{"formula": "polar orthorhombic (Pca21) Hf0.5Zr0.5O2 with Nb on 12.5% of the cation sites and N on 6.25% of the anion sites", "case": "no applied stress, Hf14Zr14Nb4O60N4 quasirandom supercell (one configuration), homogeneous reversal via polar-spacer layer interchange", "xc": "DFT-LDA", "remark": "not checked against measurements", "energy of the reversed state relative to the start, with the dopants left in place [meV per formula unit]": 35.0, "spontaneous polarization (half the charge switched along c) [μC/cm²]": 60.0}
{"formula": "vacant O site with hydrogen introduced, located close to where amorphous Al2O3 meets the (001) face of bixbyite In2O3", "case": "in bixbyite In2O3, 7.3 Å from interface 1", "xc": "HISS", "remark": "one site in one model; the passivant doesn't stay bonded at the defect; its depth differs with its charge; not checked against measurements", "binding energy (positive if bound) relative to a free H atom (Fermi level at the VBM of bixbyite In2O3) [eV]": 5.63, "binding energy (positive if bound) relative to a free H atom (Fermi level at mid-gap of bixbyite In2O3) [eV]": 3.86}
{"formula": "gas-phase reaction Sn(tBu)(NMe2)3 → Sn(NMe2)3 + tBu", "xc": "PBE0-D3(BJ)", "bond dissociation enthalpy at 298 K [kJ/mol]": 195.2, "reaction entropy at 298 K and 1 bar [J/(mol K)]": 203}
{"formula": "amorphous Ga-Zn mixed oxide with a molar Ga-to-Zn ratio of 1:5", "case": "O atom (bonded to 1 Ga and 2 Zn; 3.40 Å from the defect) at interstitial H (charge +1; as a hydroxyl; nearest metals Zn at 2.4 Å, Zn at 2.6 Å, Zn at 2.6 Å, Zn at 2.6 Å and Zn at 2.7 Å)", "xc": "LAK on r2SCAN geometries", "remark": "such values missed their lab check; a learned potential made the glass", "quadrupole coupling C_Q of ¹⁷O [MHz]": -4.44}
{"formula": "unsupported (101) nanosheet comprising 5 cationic layers of t-HfO2 (P42/nmc)", "case": "Miller indices refer to a 3.6 × 3.6 × 5.2 Å cell, 4 O per 45 Å² cell on each surface replaced by 2 F each", "xc": "r2SCAN+rVV10", "remark": "not checked against measurements; it may have no barrier to the lower form; only metastable", "mean bond length of O bound to 3 cations (at the surface) [Å]": 2.08, "mean Bader charge of O bound to 3 cations (at the surface) [e]": -1.30}
{"formula": "amorphous In-Ga-Zn oxide (In:Ga:Zn = 3:1:1)", "case": "O atom (bonded to 2 In and 1 Zn; 3.47 Å from the defect) at an O vacancy holding one H (charge -1; as H on metal; the missing O was bonded to 2 In and 1 Zn; nearest metals In at 1.6 Å, In at 2.1 Å, In at 2.2 Å, Zn at 2.6 Å and Zn at 3.1 Å)", "xc": "HSE06 on r2SCAN geometries", "remark": "such values missed their lab check; a learned potential made the glass; it may ionize in a larger cell; metals trap two of the electrons, and in HSE06 such forms are almost never as stable as charge +1; the sign means little, as η is near 1", "quadrupole coupling C_Q of ¹⁷O [MHz]": 3.85}
{"formula": "the aqueous conversion of [MoO(NH3)(OH)3(H2O)] (distorted octahedral, doublet) to [MoO(NH3)(OH)3] (trigonal bipyramidal, doublet)", "case": "balanced by liquid water", "xc": "ωB97M-V/SMD//B3LYP-D4 with no outer waters", "remark": "not checked against measurements", "standard Gibbs energy change at 25 °C [kJ/mol]": -4.8}
{"formula": "O-vacancy defect near the interface of an amorphous SiO2 film on amorphous InGaZnO4", "case": "2.2 Å into the amorphous InGaZnO4 from interface 2, total charge 0, reaction: the O vacancy + H2 → 2 H on its cations", "xc": "RPBE", "remark": "one path at one site in one model; an end point may not be fully relaxed; not checked against measurements", "energy of the initial state relative to the neutral site alone and H2 in the gas [eV]": 1.01, "energy of the transition state relative to the neutral site alone and H2 in the gas [eV]": 2.06}